Computed values

Within rev-vdW-DF2, CHC adsorbed on Pt(111) (remark: this method missed its lab check) is found to have a formation energy w.r.t. CH4(g) + H2(g) of 2.92 eV.
Within r2SCAN+rVV10 + transition-state theory with a kT/h prefactor, a Si3≡Si• dangling bond near the Al2O3/Si(001) interface (0.9 Å into the Si from interface 1, the upper (001) face of Si against Al2O3, total charge 0, reaction: Si• + H2O → Si-OH + H) (remark: one path at one site in one model; the bonds that change differ from those named; the released atom ends up bonded, not free; not checked against measurements) is found to have a log10(k_rev/s⁻¹) with zero-point energy correction at 125 °C of -10.5 and a log10(k_rev/s⁻¹) with zero-point energy correction at 400 °C of -0.7.